Compound  System  Theory  Remark  Result
an antiparallel bilayer of CdI2-type ZnBr2 on HfSe2 in AbC AcB stacking  sites lettered from the bottom, anions in capitals, strained to a common lattice  r2SCAN+rVV10  not checked against measurements; rough, as the fitted sliding curve is poor  interlayer shear mode (SM) frequency for rigid layers 13.7 cm^-1
bare (110)-oriented molybdenum surface  ordered monolayer of the sulfonic acid C10H5F17O3S (R-SO3H → RSO3* + ½ H2, R = 1H,1H,2H,2H-perfluorodecyl), molecular coverage 3.58 nm⁻², 1 per periodic cell  optB88-vdW on rev-vdW-DF2 geometries  not checked against measurements; noisy by about 0.05 eV  surface work function prior to functionalisation 4.85 eV